Simulation summary

Formula, Symmetry, Functional, Remark, Calculated band gap [eV]
LiEr3Ir2, P-3m1, DFT-r2SCAN, 4f levels left out, 0.00
Zn2Zr3O8, P63mc, DFT-HSE06, -, 4.95
Sc8As4Se3, C2/m, DFT-r2SCAN, -, 0.00
HfZn, Cmcm, DFT-r2SCAN, -, 0.00